Computed values

HSE06 on r²SCAN+rVV10 geometries predicts that an antiparallel bilayer of GaS in AbbA CbbC stacking (sites lettered from the bottom, anions in capitals) (remark: not checked against measurements) has a computed energy band gap of 2.89 eV.
DFT (PBEsol) gives monoclinic (P21/c) ZrO2 with Gd on 12.5% of the cation sites, Ge on 6.25% of the cation sites and compensating vacancies on 3.12% of the O sites (stress-free, one quasi-random Zr26Gd4Ge2O62 cell) (remark: not checked against measurements; 4f levels left out) a computed energy band gap (counting any defect levels) of 3.44 eV.
HSE06 on r²SCAN+rVV10 geometries gives wurtzite AlN doped with 16.7% Gd on the cation sites ((0001) film at -3% biaxial strain, one quasi-random Al40Gd8N48 cell, lowest unconstrained path found for polarization reversal in 48 formula units) (remark: 4f levels left out) a computed energy band gap (at the transition state) of 3.90 eV.
DFT (PBEsol) gives polar orthorhombic (space group No. 29) Hf<sub>0.5</sub>Zr<sub>0.5</sub>O<sub>2</sub> co-substituted with La (6.25% of cation sites) and Ga (6.25% of cation sites) plus compensating O-site vacancies (3.12% of O sites) (stress-free, one quasi-random Hf14Zr14La2Ga2O62 cell) (remark: not checked against measurements) a computed energy band gap (counting any defect levels) of 3.45 eV.
HSE06 on r²SCAN+rVV10 geometries predicts that cation–anion codoped Pca2₁ Hf<sub>0.5</sub>Zr<sub>0.5</sub>O<sub>2</sub> (Nb on 12.5% of cation sites, N on 6.25% of anion sites) (stress-free, one quasi-random Hf14Zr14Nb4O60N4 cell) (remark: not checked against measurements) has a computed energy band gap (counting any defect levels) of 3.91 eV.
r²SCAN+rVV10 gives anatase TiO2 with 1 Pb for Ti and 2 F for O in 8 formula units (lowest arrangement found, stress-free, space group P-42m) (remark: not checked against measurements) a computed energy band gap of 2.42 eV.
r²SCAN+rVV10 predicts that monoclinic (P21/c) HfO2 with Ca on 3.12% of the cation sites and compensating vacancies on 1.56% of the O sites (clamped to the polar phase's (111) plane at 0% biaxial strain, in its own lowest orientation, one quasi-random Hf31CaO63 cell) (remark: not checked against measurements; the monoclinic phase is strongly distorted) has a computed energy band gap (counting any defect levels) of 4.27 eV.
HSE06 on r²SCAN+rVV10 geometries predicts that wurtzite AlN doped with 16.7% B on the cation sites ((0001) film at +1% biaxial strain, one quasi-random Al40B8N48 cell, lowest unconstrained path found for polarization reversal in 48 formula units) has a computed energy band gap (at the transition state) of 5.01 eV.
HSE06 on r²SCAN+rVV10 geometries gives a cell of 16 MgO formula units in the NaCl structure with 4 Be substituting for Mg (one quasi-random cell, (001) film at -2% biaxial strain, space group P1) (remark: not checked against measurements) a computed energy band gap of 6.65 eV.
HSE06 hybrid DFT predicts that tetragonal (P42/nmc) ZrO2 with Sn on 3.12% of the cation sites and uncompensated vacancies on 3.12% of the O sites (stress-free, one quasi-random Zr31SnO62 cell) (remark: not checked against measurements) has a computed energy band gap (counting any defect levels) of 2.32 eV.
HSE06 hybrid DFT gives wurtzite AlN co-doped with In (16.7% of cation sites) and Y (16.7% of cation sites) (stress-free, one quasi-random Al32In8Y8N48 cell) (remark: this method missed its lab check) a computed energy band gap (counting any defect levels) of 3.48 eV.
HSE06 on r²SCAN+rVV10 geometries predicts that monoclinic (P21/c) Hf0.5Zr0.5O2 with Y on 6.25% of the cation sites, compensating vacancies on 1.56% of the O sites and uncompensated vacancies on 1.56% of the O sites (stress-free, one quasi-random Hf15Zr15Y2O62 cell) (remark: not checked against measurements; a structure wasn't relaxed in its final electronic state) has a computed energy band gap (counting any defect levels) of 1.65 eV.
HSE06 on r²SCAN+rVV10 geometries gives a MoSSe-on-WSe<sub>2</sub> heterobilayer in AbA BaB registry (S-Mo-Se with S at the interface) (sites lettered from the bottom, anions in capitals, strained to a common lattice) (remark: not checked against measurements) a computed energy band gap of 0.94 eV.
HSE06 on r²SCAN+rVV10 geometries gives polar orthorhombic (Pca21) Hf0.5Zr0.5O2 with Sc on 6.25% of the cation sites and compensating vacancies on 1.56% of the O sites ((111) film at 0% biaxial strain, one quasi-random Hf15Zr15Sc2O63 cell, uniform polarization reversal with oxygen crossing the cation planes, through Pbcm) a computed energy band gap (at the transition state) of 4.94 eV.
HSE06 on r²SCAN+rVV10 geometries predicts that antipolar orthorhombic (Pbca) ZrO2 with Y on 12.5% of the cation sites and compensating vacancies on 3.12% of the O sites, with the dopants clustered on neighbouring sites (stress-free, Zr28Y4O62 cell) (remark: not checked against measurements) has a computed energy band gap (counting any defect levels) of 5.32 eV.
HSE06 on r²SCAN+rVV10 geometries predicts that polar o-HfO<sub>2</sub> with 25% of the cations replaced by Ce (stress-free, one quasi-random Hf24Ce8O64 cell, uniform polarization reversal with oxygen crossing the cation planes, through Pbcm) has a computed energy band gap (at the transition state) of 3.50 eV.